Calculations on CH$_{3}$CNHCH/CoSi$_{2}$(110) with mixed Co/Si termination with r2SCAN+rVV10//rev-vdW-DF2 (remark: the same calculation in rev-vdW-DF2 missed its lab check) yield a formation energy (against CH4(g), NH3(g) and H2(g)) of 3.03 eV.

Calculations on Ru(PF$_{3}$)/RuAl(110) with mixed Al/Ru termination with RPBE//rev-vdW-DF2 (remark: the same calculation in rev-vdW-DF2 missed its lab check) yield a formation energy (against Ru(s), HF(g), PH3(g) and H2(g)) of -0.64 eV.

With RPBE//rev-vdW-DF2, we obtain for N adsorbed on the Mo(110) surface with 2.3 preadsorbed EtCp ligands per nm² (periodic surface cell of 1.75 square nanometres) (remark: the same calculation in rev-vdW-DF2 missed its lab check on clean surfaces) a formation energy (against NH3(g) and H2(g)) of -0.46 eV.

Calculations on SiH$_{3}$ on Ru/Si-terminated RuSi(110) (CsCl type) with 7.2 Cl/nm² precoverage (periodic surface cell of 0.97 square nanometres) with rev-vdW-DF2 (remark: this method missed its lab check on clean surfaces) yield a formation energy (against SiH4(g) and H2(g)) of -0.81 eV and a change in adsorption energy from the clean surface (positive if weaker) of 0.53 eV.

Calculations on CH$_{2}$CHCHC on the Ni/Si-terminated NiSi(010) surface (b < a < c setting) with RPBE//rev-vdW-DF2 (remark: the same calculation in rev-vdW-DF2 missed its lab check) yield a formation energy (against CH4(g) and H2(g)) of 4.78 eV.

Calculations on oxygen interstitial close to the amorphous La$_{2}$O$_{3}$/amorphous SiO$_{2}$ interface (4.4 Å into the amorphous La2O3 from interface 1, bonded to 2 La + 1 Si at charge +2, bonded to 2 La + 1 Si at charge -2, Fermi level at the VBM of amorphous La2O3, against O2 molecules) with HISS (remark: one site in one model; includes a wider rearrangement of the stack; the defect moves or rebonds away from this site; not checked against measurements) yield a formation energy (charge -1) of 2.67 eV.

Calculations on interstitial C near the interface of SiO2 on the polar faces of 4H-SiC (model 3) (3.6 Å into the 4H-SiC from interface 2, the C face, (000-1), of 4H-SiC against SiO2, bonded to 1 C + 3 Si at charge +2, bonded to 1 C + 3 Si at charge -2, Fermi level at the VBM of 4H-SiC, against graphite) with hybrid DFT (HSE06) (remark: one site in one model; includes a wider rearrangement of the stack; its depth differs with its charge; not checked against measurements) yield a formation energy (charge -1) of 7.57 eV.

With optB88-vdW//rev-vdW-DF2, we obtain for Ir(CH3C(O)CHC(CH2)O) adsorbed on Ir(100) (remark: the same calculation in rev-vdW-DF2 missed its lab check) a formation energy (against Ir(s), CH4(g), H2O(g) and H2(g)) of 4.30 eV.